Calculated properties

1. decomposition of surface-bound PtF2 to surface-bound PtF and fluorine adatom on Pt(111): rev-vdW-DF2 Pt-F distance in the transition state (breaking bond) 2.04 Å, magnitude of the transition state's imaginary frequency (rigid slab) 31 cm-1, net Bader charge on the adsorbate in the transition state -0.35 e, zero-point correction to the forward barrier -0.03 eV